Computed values

crystal & space group & system & functional & remark & result \\
\hline
CdFeF$_5$ & P2$_1$/c & - & PBE+U & - & lattice constant a 5.558 Å; lattice constant b 10.21 Å; lattice constant c 7.682 Å; β of the conventional cell 109.8 ° \\
Ba$_4$ZrTiSn$_2$O$_{12}$ & I4/mmm & ε$_{biax}$ = +1% in the (100) plane & r²SCANh & - & computed band gap 3.47 eV \\
HfZrSi$_2$O$_8$ & I$\bar{4}$m2 & - & DFT-PBE & - & lattice constant a 6.649 Å; lattice constant c 6.018 Å; density 5.666 g/cm³; mean distance to the nearest neighbour 1.723 Å; shortest distance from O to its first shell of neighbours 1.639 Å; longest distance from O to its first shell of neighbours 1.640 Å \\
Y$_3$Sc$_2$InN$_6$ & P2/m & - & DFT-PBEsol & - & lattice constant a 5.745 Å; lattice constant b 3.333 Å; lattice constant c 8.151 Å; density 5.909 g/cm³; mean distance to the nearest neighbour 2.320 Å; β of the conventional cell 90.82 ° \\
Sc$_2$GaN$_3$ & P$\bar{3}$m1 & at p = 3 GPa & DFT-PBE & without LO-TO splitting & highest zone-center phonon frequency 642 cm⁻¹ \\
La$_2$LuAlO$_6$ & C2/m & +0.8% uniaxial strain parallel to [001] & DFT-r2SCAN & - & longest distance from O to its first shell of neighbours 2.389 Å; mean transverse strain -0.256 % \\
TaZr$_4$Ti$_3$Si$_8$ & Pm & - & DFT-PBE & - & density of states within about 0.4 eV of the Fermi level 0.387 states/eV per atom \\
FeS & - & atomically thin sheet, uniaxially strained in-plane by +1.5%, normal to a shortest lattice vector & DFT-PBEsol & - & computed band gap 0.00 eV \\